Calculated properties

Within HSE06 (partly with r2SCAN force constants) + T-matrix and Boltzmann transport, Y(Hf) in m-hafnium dioxide (direction-averaged, defect charge -1, carrier-phonon scattering not included) (remark: the same calculation in r2SCAN missed its lab check on dopants that give free carriers; the defect's scattering is probably a little low; the host's anharmonic force constants fit less well than usual) is found to have a threshold defect concentration (lowering the lattice thermal conductivity at 300 K by 10%) of 1.8e+20 cm⁻³.
Pt(Si) in 4H-carborundum (P63mc) (4H, hex. Si site, net charge +2, excl. free-carrier scattering, orientation avg.) was studied in PBEsol (partly with r2SCAN force constants) + T-matrix and Boltzmann transport (remark: the same calculation in r2SCAN missed its lab check on dopants that give free carriers; the defect's scattering is probably a little low; from a small supercell, whose images affect the defect strongly), where its threshold defect concentration (lowering the lattice thermal conductivity at 300 K by 10%) equals 1.2e+18 cm⁻³ and its threshold defect concentration (lowering the lattice thermal conductivity at 300 K by 50%) equals 3e+19 cm⁻³.
Within PBEsol (partly with r2SCAN force constants) + T-matrix and Boltzmann transport, Si(Al) in zinc blende aluminium antimonide (+1 charge state, excluding phonon scattering by free carriers) (remark: the same calculation in r2SCAN missed its lab check on dopants that give free carriers; the defect's scattering is probably a little low) is found to have a threshold defect concentration (lowering the lattice thermal conductivity at 300 K by 10%) of 5.8e+19 cm⁻³.
Zn(i) in zinc blende gallium(III) arsenide (+2 charge state, excluding phonon scattering by free carriers) was studied in PBEsol (partly with r2SCAN force constants) + T-matrix and Boltzmann transport (remark: the same calculation in r2SCAN missed its lab check on dopants that give free carriers; the defect's scattering is probably a little low), where its threshold defect concentration (lowering the lattice thermal conductivity at 300 K by 10%) equals 8.8e+18 cm⁻³ and its threshold defect concentration (lowering the lattice thermal conductivity at 300 K by 50%) equals 1.7e+20 cm⁻³.
Within PBEsol (partly with r2SCAN force constants) + T-matrix and Boltzmann transport, P(O) in bixbyite indium sesquioxide (off-centre P configuration with q = +1, phonon–electron scattering omitted) (remark: the same calculation in r2SCAN missed its lab check on dopants that give free carriers; the defect's scattering is probably a little low) is found to have a threshold defect concentration (lowering the lattice thermal conductivity at 300 K by 10%) of 2.6e+19 cm⁻³ and a threshold defect concentration (lowering the lattice thermal conductivity at 300 K by 50%) of 4.8e+20 cm⁻³.
W on Ga's site in zinc-blende GaP (F-43m) (charge -1, no free-carrier scattering) was studied in PBEsol (partly with r2SCAN force constants) + T-matrix and Boltzmann transport (remark: the same calculation in r2SCAN missed its lab check on dopants that give free carriers; the defect's scattering is probably a little low; from a small supercell, whose images affect the defect strongly), where its threshold defect concentration (lowering the lattice thermal conductivity at 300 K by 10%) equals 2.3e+18 cm⁻³ and its threshold defect concentration (lowering the lattice thermal conductivity at 300 K by 50%) equals 4.4e+19 cm⁻³.
F(C) in cubic diamond (carbon) (q = +2, 1 unpaired spin, without phonon-carrier scattering) was studied in r2SCAN + T-matrix and Boltzmann transport (remark: this method missed its lab check on dopants that give free carriers; leaves out scattering by the defect's spin or reorientation), where its threshold defect concentration (lowering the lattice thermal conductivity at 300 K by 10%) equals 1.7e+18 cm⁻³ and its threshold defect concentration (lowering the lattice thermal conductivity at 300 K by 50%) equals 2.4e+19 cm⁻³.
Zn(Al) in zinc blende aluminium arsenide (F-43m) (-1 charge state, excluding phonon scattering by free carriers) was studied in r2SCAN + T-matrix and Boltzmann transport (remark: this method missed its lab check on dopants that give free carriers; the defect's scattering is probably a little low), where its threshold defect concentration (lowering the lattice thermal conductivity at 300 K by 10%) equals 5.9e+18 cm⁻³ and its threshold defect concentration (lowering the lattice thermal conductivity at 300 K by 50%) equals 9.2e+19 cm⁻³.
Ni(i) in α-aluminium oxide (R-3c) (q = +2, S = 2/2, without phonon–carrier scattering, orientational average) was studied in HSE06 (partly with r2SCAN force constants) + T-matrix and Boltzmann transport (remark: the same calculation in r2SCAN missed its lab check on dopants that give free carriers; the defect's scattering is probably a little low; leaves out scattering by the defect's spin or reorientation), where its threshold defect concentration (lowering the lattice thermal conductivity at 300 K by 10%) equals 3.4e+19 cm⁻³ and its threshold defect concentration (lowering the lattice thermal conductivity at 300 K by 50%) equals 5.8e+20 cm⁻³.
Al(Ga) in IGZO (R3m) (ordered structure, neutral defect, directionally averaged) was studied in r2SCAN + T-matrix and Boltzmann transport (remark: this method missed its lab check; the real, disordered material conducts heat much less well), where its threshold defect concentration (lowering the lattice thermal conductivity at 300 K by 10%) equals 4.3e+20 cm⁻³.
As(N) in boron nitride (F-43m) (electrically neutral) was studied in PBEsol (partly with r2SCAN force constants) + T-matrix and Boltzmann transport (remark: the same calculation in r2SCAN missed its lab check), where its threshold defect concentration (lowering the lattice thermal conductivity at 300 K by 10%) equals 2.7e+18 cm⁻³ and its threshold defect concentration (lowering the lattice thermal conductivity at 300 K by 50%) equals 5.6e+19 cm⁻³.
Within PBEsol (partly with r2SCAN force constants) + T-matrix and Boltzmann transport, O(Ge) in germanium-I (charge state -1, 1 unpaired electron, off-center O, resembling a vacancy-interstitial pair, phonon-carrier scattering neglected) (remark: the same calculation in r2SCAN missed its lab check on dopants that give free carriers; leaves out scattering by the defect's spin or reorientation; from a small supercell, whose images affect the defect strongly; the host's gap nearly or wholly closes in this functional; rough, as an atom is too loosely held to be harmonic; the force constants are rough; sensitive to a small gap between the defect's levels) is found to have a threshold defect concentration (lowering the lattice thermal conductivity at 300 K by 10%) of 2.3e+18 cm⁻³ and a threshold defect concentration (lowering the lattice thermal conductivity at 300 K by 50%) of 4.1e+19 cm⁻³.
Within r2SCAN + T-matrix and Boltzmann transport, H(i) in zinc blende indium(III) arsenide (+1 charge state, excluding phonon scattering by free carriers) (remark: this method missed its lab check on dopants that give free carriers; the defect's scattering is probably a little low; the host's gap nearly or wholly closes in this functional; rough, as an atom is too loosely held to be harmonic) is found to have a threshold defect concentration (lowering the lattice thermal conductivity at 300 K by 10%) of 5.3e+18 cm⁻³ and a threshold defect concentration (lowering the lattice thermal conductivity at 300 K by 50%) of 1.1e+20 cm⁻³.
Gd(Ga) in hexagonal gallium(III) nitride (neutral defect, directionally averaged) was studied in r2SCAN + T-matrix and Boltzmann transport (remark: this method missed its lab check), where its threshold defect concentration (lowering the lattice thermal conductivity at 300 K by 10%) equals 2.8e+18 cm⁻³ and its threshold defect concentration (lowering the lattice thermal conductivity at 300 K by 50%) equals 5.7e+19 cm⁻³.
Ge on In's site in wurtzite InN (P63mc) (charge +1, no free-carrier scattering, averaged over directions) was studied in HSE06 (partly with r2SCAN force constants) + T-matrix and Boltzmann transport (remark: the same calculation in r2SCAN missed its lab check on dopants that give free carriers; the defect's scattering is probably a little low), where its threshold defect concentration (lowering the lattice thermal conductivity at 300 K by 10%) equals 7.6e+18 cm⁻³ and its threshold defect concentration (lowering the lattice thermal conductivity at 300 K by 50%) equals 1.7e+20 cm⁻³.
Within HSE06 (partly with r2SCAN force constants) + T-matrix and Boltzmann transport, Zn(i) in zinc blende boron monoarsenide (+2 charge state, excluding phonon scattering by free carriers) (remark: the same calculation in r2SCAN missed its lab check on dopants that give free carriers) is found to have a threshold defect concentration (lowering the lattice thermal conductivity at 300 K by 10%) of 3.2e+17 cm⁻³ and a threshold defect concentration (lowering the lattice thermal conductivity at 300 K by 50%) of 3.4e+18 cm⁻³.
Within HSE06 (partly with r2SCAN force constants) + T-matrix and Boltzmann transport, O(i) in cubic boron monophosphide (electrically neutral) (remark: the same calculation in r2SCAN missed its lab check; from a small supercell, whose images affect the defect strongly) is found to have a threshold defect concentration (lowering the lattice thermal conductivity at 300 K by 10%) of 4.3e+18 cm⁻³ and a threshold defect concentration (lowering the lattice thermal conductivity at 300 K by 50%) of 7.7e+19 cm⁻³.
Mg(Ge) in zinc blende Ge0.5Si0.5 (ordered supercell, q = 0, 2 unpaired spins) was studied in r2SCAN + T-matrix and Boltzmann transport (remark: this method missed its lab check; leaves out scattering by the defect's spin or reorientation; the change in the bonds probably reaches beyond the atoms calculated; rough, as its electronic state depends on the k-points; the real, disordered material conducts heat much less well; sensitive to a small gap between the defect's levels), where its threshold defect concentration (lowering the lattice thermal conductivity at 300 K by 10%) equals 2.7e+18 cm⁻³ and its threshold defect concentration (lowering the lattice thermal conductivity at 300 K by 50%) equals 3.8e+19 cm⁻³.
Sn(Mg) in rock salt magnesia (electrically neutral) was studied in PBEsol (partly with r2SCAN force constants) + T-matrix and Boltzmann transport (remark: the same calculation in r2SCAN missed its lab check), where its threshold defect concentration (lowering the lattice thermal conductivity at 300 K by 10%) equals 1.7e+19 cm⁻³ and its threshold defect concentration (lowering the lattice thermal conductivity at 300 K by 50%) equals 2.5e+20 cm⁻³.
Pb(Si) in c-elemental silicon (electrically neutral) was studied in r2SCAN + T-matrix and Boltzmann transport (remark: this method missed its lab check), where its threshold defect concentration (lowering the lattice thermal conductivity at 300 K by 10%) equals 1.4e+18 cm⁻³ and its threshold defect concentration (lowering the lattice thermal conductivity at 300 K by 50%) equals 4.4e+19 cm⁻³.
Within PBEsol (partly with r2SCAN force constants) + T-matrix and Boltzmann transport, Ti on In's site in zinc-blende InP (F-43m) (charge +1, no free-carrier scattering) (remark: the same calculation in r2SCAN missed its lab check on dopants that give free carriers; the defect's scattering is probably a little low) is found to have a threshold defect concentration (lowering the lattice thermal conductivity at 300 K by 10%) of 4.5e+18 cm⁻³ and a threshold defect concentration (lowering the lattice thermal conductivity at 300 K by 50%) of 6.2e+19 cm⁻³.
Within r2SCAN + T-matrix and Boltzmann transport, Sn(Zn) in wurtzite zinc(II) oxide (P63mc) (direction-averaged, defect charge +2, carrier-phonon scattering not included) (remark: this method missed its lab check on dopants that give free carriers; the defect's scattering is probably a little low; the change in the bonds probably reaches beyond the atoms calculated) is found to have a threshold defect concentration (lowering the lattice thermal conductivity at 300 K by 10%) of 1.8e+19 cm⁻³ and a threshold defect concentration (lowering the lattice thermal conductivity at 300 K by 50%) of 2.7e+20 cm⁻³.
Within PBEsol (partly with r2SCAN force constants) + T-matrix and Boltzmann transport, Mg on Be's site in wurtzite BeO (P63mc) (neutral, averaged over directions) (remark: the same calculation in r2SCAN missed its lab check) is found to have a threshold defect concentration (lowering the lattice thermal conductivity at 300 K by 10%) of 1e+19 cm⁻³ and a threshold defect concentration (lowering the lattice thermal conductivity at 300 K by 50%) of 1.4e+20 cm⁻³.
Li on Ga's site in beta-Ga2O3 (C2/m) (tetrahedral Ga site, charge -2, no free-carrier scattering, averaged over directions) was studied in r2SCAN + T-matrix and Boltzmann transport (remark: this method missed its lab check on dopants that give free carriers; the defect's scattering is probably a little low; the change in the bonds probably reaches beyond the atoms calculated), where its threshold defect concentration (lowering the lattice thermal conductivity at 300 K by 10%) equals 7.9e+19 cm⁻³.